Computed values

## hexagonal gallium nitride, Mn_Ga–As_N pair, charge +1, spin 3/2, about Cs symmetry, nucleus: Ga with 4 N at 1.93 to 1.95 Å, 3.29 Å from the atom with the most spin, mean of 2 alike
r2SCAN on HSE06 geometries results
remark: the isotropic part lacks core polarization; in a test radical the isotropic part was over 25% off the all-electron value
isotropic hyperfine parameter a(⁶⁹Ga): 24.0 MHz
b(⁶⁹Ga) (axial hf term, A∥ = a + 2b): 1.69 MHz

## Pca2₁ Hf₀.₅Zr₀.₅O₂ with La on 12.5% and W on 6.25% of the cation sites, 0 GPa, one Hf₁₃Zr₁₃La₄W₂O₆₄ quasirandom supercell, lowest of the unconstrained ferroelectric switching paths found, 32 formula units
r2SCAN+rVV10 results
remark: not checked against measurements; the path passes a structure below both polar states
ferroelectric switching energy barrier: 4.8 meV per formula unit